According to GGA-PBEsol, IrCo5Ni4 (P3m1) (at 7.5 GPa) has a lattice constant a of 2.497 Å, a lattice constant c of 19.73 Å, a density of 11.25 g/cm³, a mean distance to the nearest neighbour of 2.413 Å, a shortest distance from Co to its first shell of neighbours of 2.391 Å and a longest distance from Co to its first shell of neighbours of 2.545 Å.
According to GGA-PBEsol, orthorhombic C3Si (Pmma, no. 51) (+3% (001) biaxial strain) has a volume of 8 Å³/atom.
According to MACE-MPA-0 (machine-learned potential), orthorhombic Sr4TiCoO8 (Cmmm, no. 65) (remark: without LO-TO splitting) has a highest zone-center phonon frequency of 592 cm-1.
At the r²SCAN+D3(BJ) level, Li4H16As3PC4O12 (P1) shows a longest distance from Li to its first shell of neighbours of 2.037 Å.
At the r²SCAN+rVV10 level, trigonal HfPtVS6 (P312, no. 149) (remark: doubtful: it includes the strain energy of another functional's geometry) shows a formation energy of -1.1 eV/atom.
According to GGA-PBEsol, tetragonal CrFe2Ni5 (I4/mmm, no. 139) (remark: doubtful) has a volume of 11 Å³/atom.
At the r²SCAN+rVV10 level, MnAl6 (Cmcm) shows a calculated band gap of 0.0 eV. Experiment gives MnAl6 (Cmcm) a band gap of 0 eV (metallic, no gap).
At the HSE level, Ba3V2O8 (C2/m) shows a mean distance from the Ba site to its 6 nearest neighbours of 2.808 Å.
At the SevenNet-l3i5 (machine-learned potential) level, Na2HgSnSe4 (I-42m) (remark: without LO-TO splitting) shows a highest zone-center phonon frequency of 228 cm-1.
At the MACE-MPA-0 (machine-learned potential) level, Fe3Co5 (Pmmm) shows a lowest optical phonon at the zone centre (negative if imaginary) of 75.24 cm⁻¹.
At the r²SCAN+rVV10 level, trigonal Ge2Ga2Se5 (P-3m1, no. 164) shows a volume of 22 Å³/atom.
At the r²SCAN level, rhombohedral MgCoNi3O8 (R-3m, no. 166) (+1.5% (11-20) biaxial strain) shows a density of states within about 0.4 eV of the Fermi level of 0.659 states/eV per atom, an energy relative to the unstrained cell of 3.274 meV/atom and a mean in-plane stress, positive in tension of 3.414 GPa.
At the GGA-PBEsol level, BaSrLaBiO6 (Cm) shows an onset of strong absorption (10 per μm) of 2.743 eV, a reflectance at 589 nm of 18.03 %, a refractive index at 589 nm of 2.476, an extinction coefficient at 589 nm of 0.001, a refractive index at 193 nm of 2.707 and an extinction coefficient at 193 nm of 1.659.
According to HSE12s, rhombohedral Ca3SeO6 (R-3, no. 148) has a calculated band gap of 5.8 eV.
According to HSE, triclinic Ag2CuPO4 (P1, no. 1) (-0.8% uniaxial deformation along [001]) has a calculated smallest direct gap of 2.166 eV and a hole mass (harmonic mean over directions) of 2.454 m_e.
At the MS2 level, In3GaTa4O16 (C2) (remark: doubtful: it includes the strain energy of another functional's geometry) shows a formation energy of -2.5 eV/atom.
At the r²SCAN level, cubic ordered Ba0.25Ca0.75O (Pm-3m, no. 221) (lattice fixed to that of SrCa3O4) (remark: doubtful: two programs disagree under PBEsol) shows an elastic constant C11 of 276.5 GPa, a Poisson's ratio (Hill average) of 0.288 and a longitudinal speed of sound in a polycrystal of 7.220 km/s.
According to GGA-PBEsol, monoclinic FrAgSnCl2F4 (C2, no. 5) (-0.8% (001) biaxial strain) has a calculated band gap of 2.4 eV.
At the r²SCAN+rVV10 level, orthorhombic Ca3Mg (Cmcm, no. 63) (+1.5% uniaxial deformation along [001]) shows a density of states within about 0.2 eV of the Fermi level of 1.110 states/eV per atom.
According to GGA-PBEsol, cubic VFe2 (Fd-3m, no. 227) (remark: doubtful) has a volume of 11 Å³/atom.
According to SevenNet-l3i5 (machine-learned potential), cubic PbTi2SnO6 (Fm-3m, no. 225) (at p = 4 GPa) has a volume of 12 Å³/atom.
According to TASK, tetragonal Rh2CoAl2 (I4/mmm, no. 139) has a net magnetic moment of 0.6 μB/atom.
According to r²SCAN+rVV10, monoclinic GaBN2 (C2/m, no. 12) has a density of 4.042 g/cm³, a mean distance to the nearest neighbour of 1.540 Å, a lattice constant a of 13.38 Å, a lattice constant b of 2.768 Å, a lattice constant c of 5.056 Å and a β of the conventional cell of 107.8 °.
According to rVV10, C14H8Se2 (P21/c) has a shear modulus (Hill average) of 5.31 GPa, a Young's modulus (Hill average) of 14.01 GPa and a Poisson's ratio (Hill average) of 0.319.